DFT results

AsGaIn3P3 in Pm, No. 6, at 2 GPa
functional: DFT-PBEsol
lowest optical phonon frequency at Γ (imaginary shown as negative): 50.19 1/cm